{"formula": "Mg4PdAl", "sg": "I422", "xc": "WC", "density of electronic states g(E) within roughly 0.2 eV on either side of the Fermi level [states/eV per atom]": 0.322}
{"formula": "AlB2-type calcium disilicide", "case": "under an applied pressure of 2.5 GPa", "xc": "mBEEF", "density of electronic states g(E) within roughly 0.2 eV on either side of the Fermi level [states/eV per atom]": 0.439, "avg. Fermi velocity vF [10⁵ m/s]": 7.182}
{"formula": "4H-silver", "case": "-1% biaxial strain parallel to (0001)", "xc": "DFT (LDA)", "density of electronic states g(E) within roughly 0.2 eV on either side of the Fermi level [states/eV per atom]": 0.266, "avg. Fermi velocity vF [10⁵ m/s]": 13.72, "average in-plane stress (tensile positive) [GPa]": -2.121}
{"formula": "ScRuZn2", "sg": "I4/mmm", "xc": "revTPSS", "density of electronic states g(E) within roughly 0.2 eV on either side of the Fermi level [states/eV per atom]": 0.361, "avg. Fermi velocity vF [10⁵ m/s]": 6.105}
{"formula": "A15 V3Au", "sg": "Pm-3n", "case": "+1.6% biaxial strain parallel to (110)", "xc": "DFT-HSE06", "density of electronic states g(E) within roughly 0.2 eV on either side of the Fermi level [states/eV per atom]": 0.778, "energy relative to the unstrained structure [meV/atom]": 8.434, "average in-plane stress (tensile positive) [GPa]": 5.912}
{"formula": "fluorite-type CoSi2", "sg": "Fm-3m", "case": "+3% biaxial strain in the (110) plane, other dimensions held", "xc": "DFT-HSE06", "density of electronic states g(E) within roughly 0.2 eV on either side of the Fermi level [states/eV per atom]": 0.282, "avg. Fermi velocity vF [10⁵ m/s]": 9.143}
{"formula": "ordered Hf0.5Ti0.5Ru", "sg": "Fm-3m", "case": "-1.2% biaxial strain parallel to (001)", "xc": "DFT-PBEsol", "density of electronic states g(E) within roughly 0.2 eV on either side of the Fermi level [states/eV per atom]": 0.222, "avg. Fermi velocity vF [10⁵ m/s]": 4.617, "energy relative to the unstrained structure [meV/atom]": 6.428, "average in-plane stress (tensile positive) [GPa]": -5.596}
{"formula": "L12 TaCo3", "sg": "Pm-3m", "case": "-0.75% biaxial strain in the (001) plane", "xc": "rev-vdW-DF2", "density of electronic states g(E) within roughly 0.2 eV on either side of the Fermi level [states/eV per atom]": 0.909, "avg. Fermi velocity vF [10⁵ m/s]": 2.637, "energy relative to the unstrained structure [meV/atom]": 1.684, "average in-plane stress (tensile positive) [GPa]": -3.140}
{"formula": "ZnAgCu", "sg": "I4mm", "xc": "DFT-r2SCAN", "density of electronic states g(E) within roughly 0.2 eV on either side of the Fermi level [states/eV per atom]": 0.269, "avg. Fermi velocity vF [10⁵ m/s]": 11.56, "direction-averaged Drude plasma frequency [eV]": 8.906, "ab-plane unscreened plasma frequency [eV]": 9.110, "Drude ħω_p (c-axis component) [eV]": 8.483, "bulk resistivity × MFP, directional mean [10⁻¹⁶ Ω m²]": 8.240}
{"formula": "BaRhCoSb2", "sg": "I-4m2", "xc": "DFT (LDA)", "density of electronic states g(E) within roughly 0.2 eV on either side of the Fermi level [states/eV per atom]": 0.923, "spin polarization around the Fermi energy [%]": -19.98, "largest on-site spin moment [μB]": 1.001}
{"formula": "ZrAgSi", "sg": "P-6m2", "xc": "LDA+SOC", "density of electronic states g(E) within roughly 0.2 eV on either side of the Fermi level [states/eV per atom]": 0.527, "avg. Fermi velocity vF [10⁵ m/s]": 2.781}
{"formula": "ordered Sn0.1Ge0.9", "sg": "Cm", "xc": "OFR2", "density of electronic states g(E) within roughly 0.2 eV on either side of the Fermi level [states/eV per atom]": 0.014}
{"formula": "Cu3O", "sg": "P6322", "case": "same cell size and shape as Cu3N", "xc": "DFT (LDA)", "density of electronic states g(E) within roughly 0.2 eV on either side of the Fermi level [states/eV per atom]": 0.179}
{"formula": "SrCaZn", "sg": "P4/nmm", "xc": "DFT (LDA)", "density of electronic states g(E) within roughly 0.2 eV on either side of the Fermi level [states/eV per atom]": 1.222}
{"formula": "MoAl5", "sg": "P-62m", "xc": "optB88-vdW", "density of electronic states g(E) within roughly 0.2 eV on either side of the Fermi level [states/eV per atom]": 0.581}
{"formula": "CoPt3", "sg": "Pm-3m", "case": "+3% biaxial strain parallel to (001)", "xc": "r²SCAN+rVV10", "remark": "doubtful: the run may have ended in a false, metastable or unconverged electronic or spin state", "density of electronic states g(E) within roughly 0.2 eV on either side of the Fermi level [states/eV per atom]": 1.151, "avg. Fermi velocity vF [10⁵ m/s]": 3.255, "spin polarization around the Fermi energy [%]": -46.76, "largest on-site spin moment [μB]": 2.302, "observed": "unstrained CoPt3 (Cu3Au type, Pm-3m): ordered moment = 1.64 μB (for Co, atomically ordered)"}
{"formula": "AuSnSb", "sg": "P3m1", "case": "at 6 GPa", "xc": "DFT-PBEsol", "density of electronic states g(E) within roughly 0.2 eV on either side of the Fermi level [states/eV per atom]": 0.405, "avg. Fermi velocity vF [10⁵ m/s]": 11.80}
{"formula": "molybdenum mononitride", "sg": "P63/mmc", "case": "under an applied pressure of 6 GPa", "xc": "optB86b-vdW", "density of electronic states g(E) within roughly 0.2 eV on either side of the Fermi level [states/eV per atom]": 0.381}
{"formula": "LuRu2", "sg": "Fd-3m", "xc": "DFT-PBEsol", "density of electronic states g(E) within roughly 0.2 eV on either side of the Fermi level [states/eV per atom]": 1.126, "direction-averaged Drude plasma frequency [eV]": 3.960, "bulk resistivity × MFP, directional mean [10⁻¹⁶ Ω m²]": 11.69}
{"formula": "Bi2AsS", "sg": "R-3m", "xc": "MS-B86bl", "density of electronic states g(E) within roughly 0.2 eV on either side of the Fermi level [states/eV per atom]": 0.458, "avg. Fermi velocity vF [10⁵ m/s]": 8.948}
{"formula": "ordered PbHgS1.5Se0.5", "sg": "R-3m", "xc": "DFT-r2SCAN", "density of electronic states g(E) within roughly 0.2 eV on either side of the Fermi level [states/eV per atom]": 0.053}
{"formula": "Rh2Cu3", "sg": "I4/mmm", "xc": "WC", "density of electronic states g(E) within roughly 0.2 eV on either side of the Fermi level [states/eV per atom]": 1.222, "spin polarization around the Fermi energy [%]": -18.53, "largest on-site spin moment [μB]": 0.406}
{"formula": "FeSi-type PdAl", "case": "+1% biaxial strain parallel to (001)", "xc": "optB88-vdW", "density of electronic states g(E) within roughly 0.2 eV on either side of the Fermi level [states/eV per atom]": 0.276, "energy relative to the unstrained structure [meV/atom]": 2.166, "average in-plane stress (tensile positive) [GPa]": 2.309}
{"formula": "Mn3Cu", "sg": "Pm-3m", "xc": "optB88-vdW", "density of electronic states g(E) within roughly 0.2 eV on either side of the Fermi level [states/eV per atom]": 1.482, "avg. Fermi velocity vF [10⁵ m/s]": 2.431, "spin polarization around the Fermi energy [%]": 29.60, "largest on-site spin moment [μB]": 0.381}